Calculated properties

* HfZr<sub>4</sub>C<sub>4</sub> (space group I4/m): r2SCAN density 7.54 g/cm³, energy above competing phases 37 meV/atom, cohesive energy 7.56 eV/atom, states at Fermi level 0.24 per eV per atom
* NaGa<sub>3</sub>O<sub>5</sub> (space group C2/m), (100) surface plane: r2SCAN surface energy 0.7 J/m²
* BaTi<sub>10</sub>Ga<sub>26</sub>O<sub>5</sub> (space group I4/mmm): r2SCAN density 6.63 g/cm³, energy above competing phases 79 meV/atom, cohesive energy 4.13 eV/atom, states at Fermi level 0.30 per eV per atom
* La<sub>2</sub>ZnO<sub>2</sub>Te<sub>2</sub> (space group P4<sub>2</sub>/nmc): r2SCANh net magnetic moment 0.0 μB per atom
* ScTi5N4 (space group C2/m), (310) surface: r2SCAN work function 3.2 eV
* ordered Mg<sub>0.25</sub>Zn<sub>0.75</sub>Te (space group I-42m): DD-RSH-CAM with spin-orbit coupling theoretical excess of the least direct gap over the band gap by DD-RSH-CAM 0.00 eV
* Sc5SbTe5 (space group C2/m): r2SCAN+rVV10 formation energy -1.4 eV per atom
* CsNb<sub>3</sub>O<sub>6</sub> (space group P6<sub>3</sub>/mcm): r2SCAN shear modulus 38 GPa, Young's modulus 99 GPa
* GdIn13TeSe20 (space group P1): r2SCAN+rVV10 density 5.87 g/cm³, energy above competing phases 29 meV/atom, cohesive energy 3.46 eV/atom
* PtTe4 (space group P2/m), (100) surface: r2SCAN+rVV10 work function 4.7 eV
* Cu<sub>16</sub>Ta<sub>3</sub>Nb<sub>12</sub>WO<sub>48</sub> (space group C2): r2SCAN largest atomic moment 0.04 μB, size of the spin polarisation at Fermi level 97 %
* TaTe<sub>4</sub> (space group P4/ncc), H<sub>i</sub>: r2SCAN binding energy of one added H atom -0.94 eV, volume that one added H atom takes up 13.1 Å³, change of the cell's net moment with one H atom added 0.00 μB
* YZrB4 (space group P6/mmm), (0001) surface: r2SCAN work function 3.1 eV
* YMg2B2N4Br (space group P-3m1): r2SCAN volume 14 Å³ per atom
* Bi₂ZnB₂O₇ (bismuth zinc oxyborate) (space group P-42₁m): HSE06+D3 formation energy -1.9 eV per atom
* RbSc<sub>21</sub>Se<sub>30</sub> (space group C2/m), face: (1 5 4): r2SCAN mean surface energy of the equilibrium shape 0.19 J/m², share of the equilibrium shape on its main form of face 75 %, flatness of the equilibrium shape 6.11, elongation of the equilibrium shape 1.07, sphericity of the equilibrium shape 0.54, formation energy of a 5 nm particle -1.870 eV per atom